DFT results

When an H on metal at interstitial H (charge -1) in amorphous In-Ga-O with In:Ga = 1:5 is calculated with HSE06 on r2SCAN geometries (remark: such values missed their lab check, which had only other elements; a learned potential made the glass; some sites include a lasting rearrangement of the glass; most sites probably have a lower form), the absolute ²H quadrupole coupling constant C_Q, averaged over 32 sites is 0.071 MHz, the magnitude of the ²H NQCC C_Q, lowest of 32 sites is 0.040 MHz, the unsigned quadrupolar coupling C_Q of the ²H nucleus, greatest value among 32 sites is 0.093 MHz, the 1σ scatter of absolute ²H C_Q values over 32 sites is 0.015 MHz, the average of abs(C_Q) for hydrogen-2 over the 14 sites where it is bound to 1 Ga is 0.079 MHz and the average of abs(C_Q) for hydrogen-2 over the 6 sites where it is bound to 2 Ga is 0.063 MHz.
When a hydroxyl's H at interstitial H (charge +1) in InGaZnO$_{4}$ in the amorphous phase is calculated with r²SCAN (remark: such values missed their lab check, which had only other elements; a learned potential made the glass; some sites aren't minima in HSE06; some sites include a lasting rearrangement of the glass), the ²H quadrupole coupling constant magnitude C_Q averaged over the 4 sites where the parent O is coordinated by 2 In is 0.252 MHz, the ²H C_Q magnitude (mean of the 7 sites on O bonded to 2 In and 1 Ga) is 0.261 MHz and the ²H C_Q magnitude (mean of the 9 sites on O bonded to 1 In and 1 Ga) is 0.194 MHz.